{"compound": "monoclinic C7H5ClN4O", "space_group": "P21/c, #14", "method": "r2SCAN+rVV10", "average Bader charge of C [e]": 0.21, "average Bader charge of H [e]": 0.09, "average Bader charge of O [e]": -0.55, "average Bader charge of N [e]": -0.33, "average Bader charge of Cl [e]": -0.06}
{"compound": "rhombohedral Ba2Au6SiBi", "space_group": "R-3m, #166", "method": "DFT (r2SCAN)", "calculated Eg^SOC [eV]": 0.00}